First-principles data

Crystal; Space group; System; Method; Remark; Result
Ta2SnMoS6Se2; Pm; 2 + 2 superlattice; r2SCAN+rVV10; -; N(E) within ~0.4 eV of EF 0.389 states/eV per atom
MgZnC; P4/mmm; 2 + 2 superlattice; GGA-PBEsol; -; "harmonic average of the effective mass of holes over crystal directions 0.240 m0; modulus of rigidity (Hill average) 80.36 GPa; Hill Young's modulus EH 196.8 GPa; optical transition energy (median) 4.149 eV; polycrystalline Poisson's ratio ν (Hill average) 0.225; polycrystalline longitudinal sound velocity 6.994 km s⁻¹"
orthorhombic ordered Hf0.5Ti0.5V2MoN2; #31; 2:2 superlattice; DFT-LDA; -; N(E) within ~0.4 eV of EF 0.662 states/eV per atom
monoclinic Al2 Cu1 Li1 S2 Se2; #5; 1:1 superlattice; GGA-PBEsol; -; formation energy per atom -0.9 eV per atom
chalcopyrite ZnSiAs2; -; -; r2SCAN meta-GGA; doubtful; electron effective mass 0.35 m0
tetragonal Ba1 Li2 O2; #141; -; r2SCAN meta-GGA; -; harmonic average of the effective mass of holes over crystal directions 1.155 m0
tetragonal P2 Sc1 Ti3; #107; -; HSE06 hybrid DFT; -; volume 15 Å^3/atom
orthorhombic Ni1 Rh1 Y2; #51; 1:1 superlattice; r2SCAN meta-GGA; -; volume 22 Å^3/atom
orthorhombic Pd5 Sn1; #65; -; GGA-PBEsol; -; N(E) within ~0.4 eV of EF 0.761 states/eV per atom
Yb2PdPtSb2; P-4m2; 1 + 1 superlattice; LAK; -; formation energy per atom -1.0 eV per atom
orthorhombic Au4 Bi1 In2 Sb1; #38; 1:1 superlattice; BEEF-vdW; -; formation energy per atom -0.1 eV per atom
A15 Mo3Al; #223; -; GGA-PBEsol; -; formation energy per atom -0.2 eV per atom